Computed values

| formula | space group | case | functional | remark | result |
|---|---|---|---|---|---|
| Au3Ag2In2 | C2/m | - | MS-PBEl | - | density of states within about 0.2 eV of the Fermi level 0.266 states/eV per atom |
| A15 Ti3Ir | Pm-3n | Li substituting for Ti, 1 in 24 | SevenNet-0 (machine-learned potential) | - | substitution energy 0.87 eV |
| TlAgNa2F6 | R3 | - | r2SCAN+rVV10 | - | computed widest gap near the Fermi level 1.933 eV; computed gap between filled and empty levels 1.232 eV |
| MoReS4 | Pmmn | sheet, 1 layer | rev-vdW-DF2 | - | cleavage energy 0.43 J/m2 |
| In5ZnRh2 | P4_2/m | - | PBEsol | - | elastic constant C33 117.4 GPa; elastic constant C44 58.26 GPa; Poisson's ratio (Hill average) 0.294; longitudinal speed of sound in a polycrystal 4.316 km/s; transverse speed of sound in a polycrystal 2.332 km/s; elastic Debye temperature 280.6 K |
| Rb2Te5 (110) surface | C2/m | 6.7 Å film | sX-LDA | - | computed band gap 1.42 eV |
| PdNi3Ti2Si2Ge2 | C2 | - | PBEsol | - | density of states within about 0.4 eV of the Fermi level 0.687 states/eV per atom; energy of mixing from TiNi2SiGe and TiPd2SiGe in the I4mm structure 12.60 meV/atom |
| ZnZr2Mg2 (001) surface | I4/mmm | 10.3 Å film | PBEsol | - | surface energy 0.76 J/m2 |
| MnPd14Ag | P4/mmm | neutral O interstitial, 32-atom cell, from the pure elements | r2SCAN | - | formation energy 0.71 eV |
| MoWS3Se | Imm2 | substitutional Bi on the Mo site (Bi(Mo)) (site 1 of 2), 1 in 4 | BEEF-vdW | doubtful | net spin moment of the cell 0.250 μB; largest spin moment on one atom 0.080 μB |
| Cs3F2Cl (10-10) surface | P-3m1 | 7.6 Å film | PBEsol+D3(BJ) | - | electron affinity 0.71 eV |
| Y2TeSe | P6_3/mmc | substitutional S on the Se site (S(Se)), 1 in 8 | r2SCAN+D3(BJ)-ATM+SOC | - | density of states within about 0.4 eV of the Fermi level 0.350 states/eV per atom |